Calculated properties

Within rev-vdW-DF2, the band of the rock of CH2 bonded to C and N (mixed with the rock of CH2 bonded to two C; the highest in wavenumber of 4 such; one mode per cell) at the reacting site after the step O-H* + SiMe3(NC4H8) → O-SiMe2(NC4H8)* + CH4 on α-cristobalite SiO2(101) surface with 4.9 single silanol groups per nm² (simulation cell of 1.6 nm²) (remark: not checked against measurements; the product may have lower forms) is found to have an IR intensity per cell from the dynamic dipole normal to the surface of 19 km/mol.

Within optB88-vdW//rev-vdW-DF2, adsorbed CH3OH on Rh(111) with preadsorbed F at 11.9 atoms/nm² (A = 1.01 nm²) (remark: the same calculation in rev-vdW-DF2 missed its lab check on clean surfaces) is found to have a ΔE_ads (negative for stable adsorption) of -1.50 eV and a change in E_ads with respect to the pristine surface (positive = less strongly bound) of -0.81 eV.

Within LAK on r²SCAN geometries, an O atom (bonded to 1 In and 2 Ga at 1.81 to 2.13 Å) in non-crystalline In–Ga–Zn oxide with [In]:[Ga]:[Zn] = 1:2:1 (pristine, quenched model 5) (remark: such values missed their lab check; a learned potential made the glass) is found to have a ¹⁷O quadrupolar coupling constant C_Q of 3.94 MHz.

Within RPBE//r²SCAN+rVV10, the ligand transfer F* + SiCl4 → Cl* + SiFCl3, which hands Cl to a top Al atom (originally bonded to 2 O and 2 F; already with 1 Cl in place of as many F) on fluorine-passivated α-Al2O3(0001) with 10.2 fluorine atoms per nm² (cell area 1.37 nm²) (remark: r2SCAN+rVV10 missed its lab check on barriers; a lower path may exist; other bonds change too; the product has a lower form; the starting surface has a lower form) is found to have a max_(i<j) (Ej − Ei) along the reaction path, including desorption of 2.53 eV.

Within r²SCAN, substitutional bismuth at the Σ7 (321)[-111] symmetric tilt grain boundary of fcc Au (44-site bicrystal, 5.1 Å wide at its narrowest, GBs every 12 Å, one Bi atom per 0.32 nm² of GB, strained along the GB normal at 0 K with lateral lattice constants fixed, ε = 0 at the pristine bicrystal length, positive = tensile) is found to have a normal stress at 12% strain of 4.9 GPa, a normal stress at 15% strain of 6.0 GPa and a normal stress at 18% strain of 5.7 GPa.

the gas-phase abstraction Mo((CH3)3CN)2Cl2 + H → Mo((CH3)3CN)2Cl + HCl was studied in PW6B95-D3(BJ)//ωB97X-D3(BJ) (remark: the same calculation in ωB97M-V missed its lab check on activation energies), where its enthalpy barrier at 298 K with respect to the free reactants on the doublet potential energy surface equals -16.8 kJ/mol.

H3O⁺-assisted Si–O bond cleavage by HF in the low-k organosilicate cluster model Si(CH3)2(OH)-OSi(OH)3 in aqueous solution (3 more waters included explicitly, 1 mol dm⁻³ etchant with its components already associated, proceeds directly with no adduct) was studied in ωB97M-V/C-PCM//B3LYP-D4 (remark: this method missed its lab check), where its log10 of the pseudo-first-order Eyring rate constant per bond in s⁻¹ at 25 °C and 1 mol/L preassociated etchant equals -1.6.

One impact of a neutral 50 eV Ar atom on 1L-WSe2 (perpendicular impact aimed 1.12 Å off the topmost Se and 1.16 Å off W 1.7 Å under the top, slab held at 0 K, depths counted downward from the highest host atom, negative above it) was studied in r²SCAN molecular dynamics (remark: one trajectory, not a mean), where its ΔE_pot at 0.8 fs equals -0.02 eV, its ΔE_pot at 5 fs equals 0.07 eV, its ΔE_pot at 9.2 fs equals 0.84 eV, its ΔE_pot at 13.5 fs equals 4.55 eV, its ΔE_pot at 18.1 fs equals 15.22 eV and its ΔE_pot at 20.2 fs equals 19.94 eV.

Ga_As near the Al2O3/As-terminated GaAs(001) interface (9.4 Å into the GaAs from interface 2, the lower As-terminated (001) face of GaAs against Al2O3, at a site bonded to 4 Ga) was studied in HSE06 (remark: one site in one model; one charge is only metastable; not converged with the cell's size; this method missed its lab check), where its +2/+1 CTL relative to the GaAs VBM equals -0.24 eV, its E_CBM(GaAs) − ε(+2/+1) equals 1.49 eV, its thermodynamic charge-state transition energy (+2/+1) measured from the valence band top of amorphous Al2O3 equals 3.47 eV, its trap depth below the conduction band of amorphous Al2O3, +2/+1 transition equals 1.97 eV, its +1/0 CTL relative to the GaAs VBM equals -0.02 eV and its E_CBM(GaAs) − ε(+1/0) equals 1.27 eV.

the reaction ScCp2Cl* → ScCp2* + Cl* on Al/Sc-terminated Al3Sc(111) precovered with 3.4 CH3CH(CH2)CH3 per nm² (A = 2.03 nm²) was studied in harmonic transition-state theory on optB88-vdW//rev-vdW-DF2 (remark: the same calculation in rev-vdW-DF2 missed its lab check on clean surfaces' barriers; the barrier may be too high, as the path starts above the reactants' lowest state; may be too fast, as any rise to the separated fragments isn't counted), where its log10(k1/s⁻¹), forward step, T = 200 °C equals -5.0, its log10(k1/s⁻¹), forward step, T = 300 °C equals -2.2, its log10(k1/s⁻¹), forward step, T = 400 °C equals -0.2 and its log10 of the reactive sticking coefficient at 300 °C, neglecting site blocking by the layer equals -13.3.

Ni_Ti in rutile TiO2 (space group P42/mnm, No. 136) (charge -2, spin 1, about D2h symmetry, nucleus: Ni with 6 O at 2.04 to 2.05 Å, part of the defect and with the most spin) was studied in PBEsol on HSE06 geometries (remark: not checked against measurements), where its nickel-61 quadrupolar coupling constant CQ equals 6.30 MHz.

Within r²SCAN, substitutional In on the Si site with added H near the Si3N4/Si(001) interface (in the silicon, 3.9 Å away from interface 1) (remark: one site in one model; not checked against measurements) is found to have a binding energy (positive = bound) relative to interstitial H located 8.5 Å into the Si, with the Fermi level at the Si valence band maximum of 1.66 eV, a BE vs. interstitial H at depth 8.5 Å in Si (EF at Si midgap, positive = bound) of 1.75 eV and an energy released on capture of an interstitial H atom from 8.5 Å inside the Si (EC − EF = 0 in Si) of 1.47 eV.

Within r²SCAN, a Zn atom (bonded to 3 O; to 4 O without the defect; 2.98 Å from the defect) at interstitial H (charge -1; as a hydroxyl; nearest metals Zn at 2.4 Å, Zn at 2.4 Å, Zn at 2.5 Å, Ga at 2.6 Å and Zn at 2.8 Å) in amorphous Ga-Zn-O with Ga:Zn = 1:5 (remark: such values missed their lab check; a learned potential made the glass; metals trap two of the electrons, and in HSE06 such forms are almost never as stable as charge +1) is found to have a ⁶⁷Zn C_Q of -20.3 MHz and a quadrupolar asymmetry of 0.79.

Within HSE06-D3(BJ)//r²SCAN+rVV10, the etch step *AsH2 + *AsH → *As + AsH3(g) (AsH3 forming from AsH2 and a neighbouring AsH; once the site has reacted with 3 HCl) on bare GaAs(110) (1.35 nm² cell) (remark: not checked against measurements; a better way to the gas may need less; the initial surface may have a lower form) is found to have a ΔE_overall (maximum of later-state minus earlier-state energy, incl. desorption) of 2.23 eV.

Within RPBE on r²SCAN geometries, Ga_i in Ti2CN (space group I41/amd, No. 141) (ordered phase of the alloy) (remark: not checked against measurements; it pushes an atom of N off its site) is found to have a solution energy of Ga relative to bulk Ga of 8.39 eV.

Within PBEsol, the [0-11]-oriented step edge, as found on vicinal surfaces inclined toward (100), on the (211) face of W (space group Im-3m, No. 229) (10-fold coordinated W atom (neighbors within 3.28 Å) on the stepped (12 5 5) surface with 15.5 Å wide terraces and unreconstructed single-layer steps) is found to have an outward displacement from the bulk position normal to the vicinal surface of -0.10 Å, an average bond length change relative to bulk of -1.3 % and a centre of the occupied d band (εd − EF) of -2.26 eV.